Calculations on orthorhombic PdV (Pnma) with DFT (PBEsol) yield a DOS near EF (about ±0.4 eV) of 1.263 states/eV per atom, a shear modulus (VRH average) of 77.17 GPa, a Young's modulus (Voigt–Reuss–Hill average) of 207.0 GPa, an isotropic Poisson ratio (VRH) of 0.341, a longitudinal acoustic velocity (polycrystalline average) of 5.783 km/s and an isotropic aggregate VS of 2.841 km/s.
With HSE06 hybrid DFT, we obtain for the (10-10) surface plane of hexagonal Bi2Sn3PdSr3 (P-62m) (21.2 Å thick film) an electron work function of 2.93 eV.